First-principles data

At the LDA level, a (001)-oriented slab of Ta$_3$Mo$_4$ (film thickness ~11 Å, {100}-oriented with respect to the parent cubic axes, W in place of the outermost Mo) shows a work function φ of 4.51 eV.
At the MS0 level, a sheet of MgSn4ZnO6 (Cm) (2 layers) (remark: doubtful) shows a CBM depth below vacuum of 3.36 eV.
At the r2SCAN+D3(BJ)-ATM level, breyite (CaSiO$_3$) shows an E$_{form}$ of -3.30 eV/atom. In the lab, CaSiO3 (P-1) shows a formation enthalpy of -1631.5 kJ/mol (wollastonite, 298 K, assessed for consistency with phase equilibria).
At the r²SCAN level, the (10-10) surface of Pb2Sn2SeTe3 (R-3m) (6.4 Å film) shows a CBM depth below vacuum of 4.27 eV.
At the HSE06 level, a neutral Cl interstitial in AgTl2CrCl6 (C2/m) (30-atom cell) shows a computed largest energy gap near the Fermi level of 2.645 eV, a computed HOMO-LUMO energy gap ΔE$_{HL}$ of 0.232 eV, a total spin moment per cell of 8 μ_B and a maximum local spin moment of 2.839 μ_B.
At the r²SCAN level, the (10-10) surface of HfTiN2 (P-3m1) (6.2 Å film) shows a density of states N(E) averaged over approximately E$_F$ ± 0.2 eV of 0.482 states/eV per atom.
According to PBEsol, a (001)-oriented Rh$_3$Ni$_4$ surface (I4/mmm) (12.2 Å thin film) has a surface formation energy of 2.80 J m-2.
At the PBEsol level, the neutral Pt vacancy (next to 5 Ni and 7 Pt) in Pt$_7$Ni$_5$ (P2/m) (platinum-rich, 24 atoms/cell) (remark: doubtful: it relaxed to a cell whose proportions differ from the given one's by over 8%) shows a ΔE$_f$ of 1.48 eV.
According to r²SCAN, a (110)-oriented Ni$_4$ZnAl$_3$ surface (P4/mmm) (6.1 Å thin film) has a surface formation energy of 1.74 J m-2.
At the HSE06 level, Ni$_3$Ag$_3$Au$_2$In$_{16}$ (I222) shows a computed bandgap energy of 0.00 eV.
At the PBEsol level, a (010)-oriented BaPdCl$_4$ surface (Pbcn) (18.6 Å thin film) shows a surface formation energy of 0.22 J m-2.
At the r2SCAN+rVV10 level, a (100)-oriented Pb$_5$Se$_2$Te$_3$ surface (Immm) (8.9 Å thin film) (remark: doubtful: the cells may differ in a second way, such as a distortion that only some of them made, so their differences needn't come from the stated change) shows a CBM depth below vacuum of 3.72 eV.
At the r2SCAN+D3(BJ)-ATM level, TaW4Ge2Si8 (I4/mmm) shows a density of states N(E) averaged over approximately E$_F$ ± 0.4 eV of 0.165 states/eV per atom.
At the r²SCAN level, F substituting for O (5-fold site) in Sr2CrNbO6 (C2/m) (1 in 18) (remark: not the ground state) shows a lattice constant a of 9.686 Å, a lattice parameter b of 5.572 Å, a unit cell dimension c of 5.588 Å, an average bond length at the dopant site (2 nearest neighbors) of 2.088 Å and a relative change in volume per atom of 0.668 %.
At the MS1 level, Ag replacing Mg in MgSc$_2$SnO$_6$ (R3) (1-in-4 replacement) shows a total spin moment per cell of 1 μ_B and a maximum local spin moment of 0.449 μ_B.
According to MVS, a (100)-oriented MgGaAs surface (C2) (14.8 Å thin film) has a computed bandgap energy of 0.65 eV.
At the vdW-DF-cx level, CuGa2Te4 (I-42m) shows a density of states N(E) averaged over approximately E$_F$ ± 0.2 eV of 0.481 states/eV per atom.
At the r²SCAN level, Sn substituting for Ti (site 2 of 3) in Ti3TaGa2N2 (P3m1) (1 in 12) shows an energy of substitution of 4.62 eV.
According to MACE-MPA-0+D3(BJ) (machine-learned potential), neutral interstitial In in In$_6$Ga$_2$Se$_7$S (P3m1) (pure-element reservoirs, 48-atom supercell) has a ΔE$_f$ of 0.30 eV.
At the LDA level, ZrTi$_3$C$_2$Se$_2$ (P3m1) (remark: doubtful: it includes the strain energy of another functional's geometry) shows an E$_{form}$ of -1.22 eV/atom.
According to HSE06+D3(BJ), Sb replacing Nb (site 1 of 3) in Nb$_2$SSe$_3$ (P$\bar{6}$m2) (1-in-12 replacement) has an energy of substitution of 4.29 eV.
At the r²SCAN level, a (001)-oriented slab of Au$_2$Cu$_3$Al$_2$ (roughly 13 angstroms thick, using the ordered phase's crystallographic axes, outermost aluminum atoms replaced by gallium) shows a density of states N(E) averaged over approximately E$_F$ ± 0.2 eV of 0.369 states/eV per atom.
According to r²SCAN, a neutral Ga vacancy (site 2 of 2) in InGa3Al4As8 (C2) (32-atom cell, from the pure elements) has a ΔE$_f$ of 3.70 eV.
At the optPBE-vdW level, Bi substituting for P (site 3 of 5) in Nb8AsP7 (Amm2) (1 in 14) shows a density of states N(E) averaged over approximately E$_F$ ± 0.4 eV of 0.329 states/eV per atom.
At the HSE06 level, the neutral Cs vacancy in Cs$_2$NaAsBr$_6$ (Fm$\bar{3}$m) (supercell size: 30 atoms) shows a computed largest energy gap near the Fermi level of 3.066 eV and a computed HOMO-LUMO energy gap ΔE$_{HL}$ of 0.000 eV.
According to HSE06, a (100)-oriented V$_9$Ir surface (C2/m) (12.0 Å thin film) has a density of states N(E) averaged over approximately E$_F$ ± 0.2 eV of 0.868 states/eV per atom.
At the HSE06 level, Al replacing Ge (next to 2 Ni, 2 Pt and 6 Ti) in Ti$_3$Pt$_2$NiGe$_3$ (Imm2) (1-in-12 replacement) shows a computed largest energy gap near the Fermi level of 0.882 eV and a computed HOMO-LUMO energy gap ΔE$_{HL}$ of 0.000 eV.
At the MS-PBEl level, PbCdSn2S4 (C2/m) shows a V/N of 24.8 Å³ per atom.
At the r2SCAN+rVV10 level, Ag replacing Pd (next to 2 Co, 5 Ni and 5 Pd) in Co$_2$Pd$_3$Ni$_3$ (Cm) (1-in-9 replacement) shows a density of states N(E) averaged over approximately E$_F$ ± 0.4 eV of 0.984 states/eV per atom, a degree of spin polarisation around E$_F$ of -70.71 %, a total spin moment per cell of 21.01 μ_B and a maximum local spin moment of 2.143 μ_B.
At the PBEsol level, the (100) surface of Mn5Co (Cmmm) (5.2 Å film) (remark: doubtful) shows a nearest-neighbor distance averaged over all atoms of 2.385 Å, a geometric slab thickness excluding atomic radii of 3.637 Å and a smallest interatomic separation of 2.362 Å.
According to r²SCAN, Hf replacing Sr in Sr$_2$CaInN (P4/mmm) (1-in-12 replacement) has a density of states N(E) averaged over approximately E$_F$ ± 0.4 eV of 0.657 states/eV per atom.
According to PBEsol, a (10$\bar{1}$1)-oriented Ti$_3$In$_2$ surface (R$\bar{3}$m) (11.7 Å thin film) has a nearest-neighbor distance averaged over all atoms of 2.797 Å, a geometric slab thickness excluding atomic radii of 10.68 Å and a smallest interatomic separation of 2.736 Å.